DFT results

Sn(NMe2)4 adsorbed on Mo(110), with half a layer of O in threefold hollows (2×1), molecular adsorbate, areal density 0.89 nm⁻²
functional: vdW-DF2
closest bonding distance of adsorbate N to surface Mo: 2.41 Å

SiMe2(NMe2)2 adsorbed on bare β-Mo2N(001), molecular adsorbate, areal density 0.69 nm⁻²
functional: r2SCAN+rVV10
remark: the surface is metastable, as it has a lower form
closest bonding distance of adsorbate N to surface Mo: 2.38 Å
largest Δd(Si-N) on adsorption: 0.085 Å
largest Δd(C-N) on adsorption: 0.042 Å